First-principles data

compound  symmetry  theory  density of states within about 0.2 eV of the Fermi level [states/eV per atom]
TaAu3Zn2  P4/mmm  DFT-LDA  0.356
tetragonal ScZr₂MgN  P4/mmm  DFT-LDA  0.482